First-principles data

ωB97M-V//ωB97X-D3(BJ) predicts that the gas-phase electron-impact dissociative ionization e + SOBr → SBr⁺ + O + 2e (remark: not checked against measurements) has a thermodynamic energy threshold E_thr at 0 K of 14.02 eV.
PBE0-D3(BJ)//ωB97X-D3(BJ) predicts that dissociative electron capture by gaseous RuH₂(CO)₄ to give RuH(CO)₄ + H⁻ (remark: not checked against measurements) has a thermodynamic energy threshold E_thr at 0 K of 2.34 eV.
PBE0-D3(BJ)//ωB97X-D3(BJ) predicts that the gas-phase ion-pair formation e⁻ + dmp → (CH3)2NCH2CHCH2⁺ + H⁻ + e⁻ (parent molecule: 3-dimethylaminopropyl radical) (remark: not checked against measurements) has a thermodynamic energy threshold E_thr at 0 K of 8.40 eV.
B2GP-PLYP-D3(BJ)//ωB97X-D3(BJ) predicts that the gas-phase reaction e + ZrF₂(NH₂) → ZrF(NH₂) + F⁺ + 2e (remark: not checked against measurements; a ground state's spin is unsure) has a thermodynamic energy threshold E_thr at 0 K of 24.41 eV.
ωB97M-V//ωB97X-D3(BJ) predicts that dissociative electron attachment to gas-phase GeH₂(CO) producing GeH₂⁻ and CO (remark: not checked against measurements) has a thermodynamic energy threshold E_thr at 0 K of -0.40 eV.
CCSD(T)//ωB97X-D3(BJ) gives the gas-phase dissociative ionization e⁻ + SnH2F → SnH2⁺ (as loosely held pieces) + F + 2 e⁻ (remark: not checked against measurements) a thermodynamic energy threshold E_thr at 0 K of 11.60 eV.
PBE0-D3(BJ)//ωB97X-D3(BJ) predicts that the gas-phase dissociative electron attachment e⁻ + LaCl2(OiPr) → LaCl2 + OiPr⁻ (remark: not checked against measurements) has a thermodynamic energy threshold E_thr at 0 K of 3.23 eV.
B2GP-PLYP-D3(BJ)//ωB97X-D3(BJ) predicts that the gas-phase ion-pair formation e⁻ + InMe3(OH2) → InMe2(OH2)⁺ + CH3⁻ + e⁻ (remark: not checked against measurements) has a thermodynamic energy threshold E_thr at 0 K of 7.88 eV.